First-principles data

## Cu (space group Fm-3m), Co-S pair (Co on Cu's site and S on Cu's site), 108-site supercell, 2.36 Å apart, on lattice sites 2.53 Å apart, sharing 4 host neighbours
r²SCAN results
remark: a lower filling of the d orbitals may be missing
local magnetic moment on Co: 1.71 μB
local magnetic moment on S: 0.00 μB

## Ir (space group Fm-3m), solute Co on the (111) surface, unreconstructed, with the B step (close-packed, with a triangular microfacet), on the vicinal (332) surface with terraces 12.5 Å wide, one Co per 8.1 Å of step, with Co in place of a step-edge Ir atom
r²SCAN+rVV10 on rescaled PBEsol geometries results
local magnetic moment on Co: 2.1 μB

## Ni3Si (space group Pm-3m), Co migration by the vacancy mechanism, on Ni's site, paired with a vacancy of Ni
optB86b-vdW on r²SCAN geometries results
magnetic moment of Co at the transition state: 0.49 μB